Simulation summary

| crystal | space group | method | calculated band gap [eV] |
|---|---|---|---|
| HfSnSe2Te2 | C2/m | optPBE-vdW | 0.00 |